DFT results

DFT-PBEsol gives Co2PdPtNi4 (P2/m) (2 + 2 superlattice) a mean distance from Pt to its 12 nearest neighbours of 2.549 Å and a mean distance from Pd to its 12 nearest neighbours of 2.545 Å.